Task: estimate the DLPNO-CCSD(T)/CBS//B3LYP-D4 plus ωB97M-V/SMD solvation result for the aqueous cleavage of the Si-Si bond of SiH(OH)-SiH2 in the ring SiH(OH)(SiH2)3 (a cluster model of amorphous silicon) by HF (3 further explicit waters, etchant at 1 mol/L, associative path) (remark: this method missed its lab check; in ωB97M-V/SMD it lies below a neighboring minimum, so is no barrier from that side).
Answer: G(TS3, H transfer) − G(isolated reactants) at 25 °C 21.4 kJ/mol

Task: estimate the ωB97M-V/SMD//B3LYP-D4 result for the aqueous cleavage of the Si-O bond of SiF3-OSi(OH)2F (a cluster model of SiO2) by H3PO4 (3 further explicit waters, etchant at 1 mol/L, associative path) (remark: this method missed its lab check; in ωB97M-V/SMD it lies below a neighboring minimum, so is no barrier from that side).
Answer: G(TS3, H transfer) − G(isolated reactants) at 25 °C 23.1 kJ/mol

Q: What does ωB97M-V/C-PCM//B3LYP-D4 give for the F⁻-mediated aqueous-phase reaction of H2O with the silicon cluster model Si(SiH₃)F₂-SiH₃ that breaks the Si–Si bond (with 3 extra explicit water molecules and 1 M etchant, via an associative route) (remark: this method missed its lab check; in ωB97M-V/SMD it lies below a neighboring minimum, so is no barrier from that side)?
A: The G(TS3, H transfer) − G(isolated reactants) at 25 °C is 30.7 kJ/mol.

Task: estimate the LC-ωPBE-D3(BJ)/SMD//B3LYP-D4 result for H₃PO₄-induced splitting of Ti(OH)₂F-OTi(OH)₃ (TiO₂ model cluster) at its Ti–O bond under aqueous conditions (with 3 extra explicit water molecules and 1 M etchant, route where the new group first attaches to the metal) (remark: this method missed its lab check; no saddle was found, so a constrained structure stands in for it; includes the metal's uptake of water; the metal may hold too few waters; forms with a further bridge, which can be much lower, were left out).
Answer: relative Gibbs energy of TS3 (Ti-O scission, 25 °C, separated reactants = 0) 8.1 kJ/mol

Q: What does ωB97M-V/SMD//B3LYP-D4 give for the aqueous-phase reaction of H₃PO₄ with SiH₂(NH₂)–NHSiH₃ (hydrogen-rich nitride or polysilazane cluster model) that breaks the Si–N bond (with 3 extra explicit water molecules and 1 M etchant, via an associative route) (remark: this method missed its lab check; no saddle was found, so a constrained structure stands in for it)?
A: The relative Gibbs energy of TS3 (Si-N scission, 25 °C, separated reactants = 0) is -7.9 kJ/mol.

Task: estimate the LC-ωPBE-D3(BJ)/SMD//B3LYP-D4 result for the Ge–O bond-breaking reaction in aqueous HF₂⁻ etching of SiGe oxide, modeled by the Ge(OH)₂F-OSiH₃ cluster (with 3 extra explicit water molecules and 1 M etchant, via an associative route) (remark: this method missed its lab check; in ωB97M-V/SMD it lies below a neighboring minimum, so is no barrier from that side).
Answer: G(TS3, H transfer) − G(isolated reactants) at 25 °C 3.3 kJ/mol

Task: estimate the LC-ωPBE-D3(BJ)/SMD//B3LYP-D4 result for the aqueous cleavage of the Ge-Ge bond of Ge(GeH3)(OH)2-GeH3 (a cluster model of germanium) by HF with H3O⁺ (microsolvated by 3 additional H2O, c(preassociated etchant) = 1 mol/L, associative path) (remark: this method missed its lab check; in ωB97M-V/SMD it lies below a neighboring minimum, so is no barrier from that side).
Answer: ΔG(separated reactants → TS3) at 25 °C with 2 H transfers in TS3 148.5 kJ/mol

Q: What does ωB97M-V/SMD//B3LYP-D4 give for silicon–carbon bond cleavage by HF under aqueous conditions for SiC or SiCO modeled as the cluster Si(OH)₃-CH₂SiH₃ (dissociative route in 1 M etchant with 3 extra explicit solvent waters) (remark: this method missed its lab check; no saddle was found, so a constrained structure stands in for it)?
A: The Gibbs free energy of the third transition state (Si–F bond formation with 3 H transfers) relative to the separated reactants at 25 °C is 144.0 kJ/mol.

Q: What does DLPNO-CCSD(T)/CBS//B3LYP-D4 plus ωB97M-V/SMD solvation give for the aqueous-phase attack of the OH⁻ ion that cleaves the Si–N bond of Si(NH₂)₃-NH₂ (a cluster representing silicon nitride) (with 3 extra explicit water molecules and 1 M etchant, via an associative route) (remark: this method missed its lab check; in ωB97M-V/SMD it lies below a neighboring minimum, so is no barrier from that side)?
A: The G_rel of the 3rd TS (Si–N bond scission with H transfer, T = 25 °C, zero at isolated reactants) is 32.6 kJ/mol.

Task: estimate the ωB97M-V/C-PCM//B3LYP-D4 result for the aqueous cleavage of the Hf-O bond of Hf(OH)3-OY(OH)2(H2O) (a cluster model of doped or mixed HfO2) by HF2⁻ (with 3 extra explicit water molecules and 1 M etchant, route where the new group first attaches to the metal) (remark: this method missed its lab check; no saddle was found, so a constrained structure stands in for it; includes the metal's uptake of water; the metal may hold too few waters; forms with a further bridge, which can be much lower, were left out).
Answer: relative Gibbs energy of TS3 (Hf-O scission, 25 °C, separated reactants = 0) -138.3 kJ/mol

Task: estimate the ωB97M-V/SMD//B3LYP-D4 result for the aqueous-phase attack of the OH⁻ ion that cleaves the Si–N bond of Si(NHSiH₃)(NH₂)₂-NHSiH₃ (a cluster representing silicon nitride) (with 3 extra explicit water molecules and 1 M etchant, via an associative route) (remark: this method missed its lab check; in ωB97M-V/SMD it lies below a neighboring minimum, so is no barrier from that side).
Answer: relative Gibbs energy of TS3 (Si-N scission, 25 °C, separated reactants = 0) 49.7 kJ/mol

Q: What does r2SCAN-D4/SMD//B3LYP-D4 give for the wet chemical oxidation of the Si-Sn bond in SiGeSn (cluster model SiF₃-SnH₃) by HO₂⁻ in water (reactants plus 3 explicit H2O, etchant conc. 1 M, multistep oxidative route) (remark: this method missed its lab check; no saddle was found, so a constrained structure stands in for it; in ωB97M-V/SMD it lies below a neighboring minimum, so is no barrier from that side)?
A: The Gibbs free energy of TS3 (Si-O bond formation) relative to the separated reactants at 25 °C is -59.2 kJ/mol.

Q: What does ωB97M-V/C-PCM//B3LYP-D4 give for the aqueous cleavage of the Si-O bond of Si(OH)3-OAs(OH)2 (a cluster model of arsenic-doped oxide) by HF with H3O⁺ (microsolvated by 3 additional H2O, c(preassociated etchant) = 1 mol/L, associative path) (remark: this method missed its lab check; in ωB97M-V/SMD it lies below a neighboring minimum, so is no barrier from that side)?
A: The G(TS3, H transfer) − G(isolated reactants) at 25 °C is 34.0 kJ/mol.

Task: estimate the ωB97M-V/C-PCM//B3LYP-D4 result for NH₃-promoted Si–N hydrolysis of the silicon nitride model cluster Si(NH₂)₃-N(SiH₃)₂ in water (with 3 extra explicit water molecules and 1 M etchant, via an associative route) (remark: this method missed its lab check; in ωB97M-V/SMD it lies below a neighboring minimum, so is no barrier from that side).
Answer: ΔG(separated reactants → TS3) at 25 °C with 2 H transfers in TS3 53.0 kJ/mol

Task: estimate the LC-ωPBE-D3(BJ)/SMD//B3LYP-D4 result for the Zr–O scission reaction between HCl and a water-solvated zirconium silicate cluster (Zr(OH)₃-OSi(OH)₃) (3 additional explicit water molecules, 1 M preassociated etchant, incoming ligand binds to the metal first) (remark: this method missed its lab check; the vibrations don't confirm a saddle; includes the metal's uptake of water; the metal may hold too few waters; forms with a further bridge, which can be much lower, were left out).
Answer: relative Gibbs energy of TS3 (Zr-O scission, 25 °C, separated reactants = 0) -6.1 kJ/mol

Task: estimate the ωB97M-V/SMD//B3LYP-D4 result for the aqueous cleavage of the Si-Si bond of Si(SiH3)(OH)F-SiH3 (a cluster model of silicon) by HF (3 further explicit waters, etchant at 1 mol/L, associative path) (remark: this method missed its lab check; in ωB97M-V/SMD it lies below a neighboring minimum, so is no barrier from that side).
Answer: G(TS3, H transfer) − G(isolated reactants) at 25 °C 55.6 kJ/mol

Q: What does ωB97M-V/SMD//B3LYP-D4 give for HF-induced splitting of SiH(GeH₃)(OH)-GeH₃ (SiGe model cluster) at its Si–Ge bond under aqueous conditions (with 3 extra explicit water molecules and 1 M etchant, via an associative route) (remark: this method missed its lab check; in ωB97M-V/SMD it lies below a neighboring minimum, so is no barrier from that side)?
A: The ΔG(separated reactants → TS3) at 25 °C with 2 H transfers in TS3 is 52.0 kJ/mol.

Task: estimate the ωB97M-V/C-PCM//B3LYP-D4 result for HCl-induced splitting of InCl₂(H₂O)-AsH₂ (InAs model cluster) at its In–As bond under aqueous conditions (3 additional explicit water molecules, 1 M preassociated etchant, incoming ligand binds to the metal first) (remark: this method missed its lab check; in ωB97M-V/SMD it lies below a neighboring minimum, so is no barrier from that side; the vibrations don't confirm a saddle; includes the metal's uptake of water; the metal may hold too few waters).
Answer: relative Gibbs energy of TS3 (In-As scission, 25 °C, separated reactants = 0) -8.9 kJ/mol

Q: What does ωB97M-V/SMD//B3LYP-D4 give for the Ga–As bond-breaking reaction of the GaAs model cluster Ga(OH)₂(H₂O)-AsH₂ with AcOH in water (with 3 extra explicit water molecules and 1 M etchant, route where the new group first attaches to the metal) (remark: this method missed its lab check; in ωB97M-V/SMD it lies below a neighboring minimum, so is no barrier from that side; includes the metal's uptake of water; the metal may hold too few waters)?
A: The relative Gibbs energy of TS3 (Ga-As scission, 25 °C, separated reactants = 0) is 5.5 kJ/mol.

Q: What does DLPNO-CCSD(T)/CBS//B3LYP-D4 plus ωB97M-V/SMD solvation give for the SiHF₂-SiH₃ + HO₂⁻ reaction in water (Si–Si bond oxidation, silicon cluster model) (reactants plus 3 explicit H2O, etchant conc. 1 M, multistep oxidative route) (remark: this method missed its lab check; the vibrations don't confirm a saddle)?
A: The Gibbs energy of the third transition state relative to the separated reactants (Si-O forms and Si-O breaks, 25 °C) is 18.8 kJ/mol.

Q: What does ωB97M-V/SMD//B3LYP-D4 give for H₃O⁺-mediated hydrolysis of the P–O bond of PH(O)(OCH₂CH₃)-OCH₂CH₃ in water (with 3 extra explicit water molecules and 1 M etchant, via an associative route) (remark: this method missed its lab check; in ωB97M-V/SMD it lies below a neighboring minimum, so is no barrier from that side; probably too high, as the hydronium must stay beside the bond)?
A: The G_rel of the 3rd TS (P–O bond scission with H transfer, T = 25 °C, zero at isolated reactants) is 94.5 kJ/mol.

Task: estimate the ωB97M-V/C-PCM//B3LYP-D4 result for the aqueous cleavage of the Ge-O bond of GeH(GeH3)2-OH (a cluster model of germanium) by HF2⁻ (with 3 extra explicit water molecules and 1 M etchant, via an associative route) (remark: this method missed its lab check; no saddle was found, so a constrained structure stands in for it).
Answer: relative Gibbs energy of TS3 (Ge-O scission, 25 °C, separated reactants = 0) 40.5 kJ/mol

Task: estimate the r2SCAN-D4/SMD//B3LYP-D4 result for the aqueous cleavage of the Si-O bond of Si(OH)3-OSi(OH)3 (a cluster model of SiO2) by acid hydrolysis with H3O⁺ (4 further explicit waters, etchant at 1 mol/L, associative path) (remark: this method missed its lab check; in ωB97M-V/SMD it lies below a neighboring minimum, so is no barrier from that side; a structure keeps a stray imaginary mode; probably too high, as the hydronium must stay beside the bond).
Answer: G(TS3, H transfer) − G(isolated reactants) at 25 °C 66.3 kJ/mol

Task: estimate the ωB97M-V/C-PCM//B3LYP-D4 result for HF-induced splitting of SiF₃-OSi(OH)₂F (SiO₂ model cluster) at its Si–O bond under aqueous conditions (with 3 extra explicit water molecules and 1 M etchant, via an associative route) (remark: this method missed its lab check; in ωB97M-V/SMD it lies below a neighboring minimum, so is no barrier from that side).
Answer: G(TS3, H transfer) − G(isolated reactants) at 25 °C 14.5 kJ/mol

Task: estimate the ωB97M-V/SMD//B3LYP-D4 result for the wet-etch reaction in which aqueous HF₂⁻ breaks the Si-Si bond of silicon modeled as a Si(OH)₂F-SiH₃ cluster (with 3 extra explicit water molecules and 1 M etchant, via an associative route) (remark: this method missed its lab check; in ωB97M-V/SMD it lies below a neighboring minimum, so is no barrier from that side).
Answer: G(TS3, H transfer) − G(isolated reactants) at 25 °C 36.4 kJ/mol

Q: What does r2SCAN-D4/SMD//B3LYP-D4 give for Si nitride Si-N bond cleavage by F⁻ (Si(OH)₃-NHSiH₃ cluster, water as solvent) (with 3 extra explicit water molecules and 1 M etchant, via an associative route) (remark: this method missed its lab check; in ωB97M-V/SMD it lies below a neighboring minimum, so is no barrier from that side)?
A: The G(TS3, H transfer) − G(isolated reactants) at 25 °C is 45.7 kJ/mol.

Task: estimate the LC-ωPBE-D3(BJ)/SMD//B3LYP-D4 result for Si–O scission by 2 HF(aq) in the Si(OH)₂F-OSi(OH)₃ cluster representing SiO₂ (microsolvated by 3 additional H2O, c(preassociated etchant) = 1 mol/L, associative path) (remark: this method missed its lab check; in ωB97M-V/SMD it lies below a neighboring minimum, so is no barrier from that side).
Answer: relative Gibbs energy of TS3 (Si-O scission, 25 °C, separated reactants = 0) 45.7 kJ/mol

Task: estimate the r2SCAN-D4/SMD//B3LYP-D4 result for the aqueous cleavage of the Si-N bond of Si(OSiH3)2(NH2)-NHSiH3 (a cluster model of silicon oxynitride) by water (3 further explicit waters, in pure water, associative path) (remark: this method missed its lab check; in ωB97M-V/SMD it lies below a neighboring minimum, so is no barrier from that side).
Answer: relative Gibbs energy of TS3 (Si-N scission, 25 °C, separated reactants = 0) 9.8 kJ/mol

Task: estimate the PBE0-D3(BJ)/SMD//B3LYP-D4 result for Ga–N scission by 2 HF(aq) in the Ga(OH)₂(H₂O)-NHGa(OH)₂(H₂O) cluster representing GaN (3 additional explicit water molecules, 1 M preassociated etchant, incoming ligand binds to the metal first) (remark: this method missed its lab check; no saddle was found, so a constrained structure stands in for it; includes the metal's uptake of water; the metal may hold too few waters; forms with a further bridge, which can be much lower, were left out).
Answer: G_rel of the 3rd TS (Ga–N bond scission with H transfer, T = 25 °C, zero at isolated reactants) 14.2 kJ/mol

Q: What does LC-ωPBE-D3(BJ)/SMD//B3LYP-D4 give for the aqueous cleavage of the Si-O bond of SiF3-OSi(CH3)3 (a cluster model of a silylated oxide or low-k film) by H3PO4 (with 3 extra explicit water molecules and 1 M etchant, via an associative route) (remark: this method missed its lab check; in ωB97M-V/SMD it lies below a neighboring minimum, so is no barrier from that side)?
A: The G(TS3, H transfer) − G(isolated reactants) at 25 °C is 21.0 kJ/mol.

Task: estimate the LC-ωPBE-D3(BJ)/SMD//B3LYP-D4 result for the aqueous-phase reaction of H₃PO₄, aided by H₃O⁺, with the silicon nitride model compound Si(NH₂)₃-NH₂ to break the Si–N bond (microsolvated by 3 additional H2O, c(preassociated etchant) = 1 mol/L, associative path) (remark: this method missed its lab check).
Answer: Gibbs free energy of TS3 (Si-O bond formation) relative to the separated reactants at 25 °C -100.5 kJ/mol, ΔG(separated reactants → adduct Int4) at 25 °C -156.0 kJ/mol, ΔG(INT5, adduct) at 25 °C relative to separated reactants -151.4 kJ/mol, free energy of the sixth intermediate, an adduct, with respect to the isolated reactants at 25 °C -208.9 kJ/mol, G(TS5, Si–N cleavage) − G(separated reactants) at 25 °C -138.9 kJ/mol and relative Gibbs energy of the post-reaction complex (25 °C, separated reactants as zero) -204.2 kJ/mol

Q: What does ωB97M-V/SMD//B3LYP-D4 give for the aqueous cleavage of the Sb-O bond of Sb(OH)2-OSb(OH)2 (a cluster model of the native oxide of a III-V compound of Sb) by HCl (microsolvated by 3 additional H2O, c(preassociated etchant) = 1 mol/L, associative path) (remark: this method missed its lab check; no saddle was found, so a constrained structure stands in for it)?
A: The relative Gibbs energy of TS3 (Sb-O scission, 25 °C, separated reactants = 0) is -0.7 kJ/mol.